First-principles data

wurtzite AlN
functional: PBE
min. optical phonon freq. at Γ (imag. as negative): 237.2 1/cm
ε_∞ (isotropic average): 4.542
experimental value: electronic permittivity 4.6

Ti₂LaCsSe₆ [#187]
functional: PBEsol
crystal density: 5.834 g/cc
average nearest-neighbor distance: 2.716 Å
unit cell dimension a: 6.886 Å
c-axis length: 5.832 Å
average distance from the Ti site to its 6 nearest neighbors: 2.537 Å

VNbCSi [R3m]
functional: PBEsol
formation enthalpy: -0.47 eV per atom

CuTh₂ [#140], same cell size and shape as Th₂Au
functional: PBEsol
remark: without LO-TO splitting
highest phonon wavenumber at q = 0 (without LO–TO splitting): 118 1/cm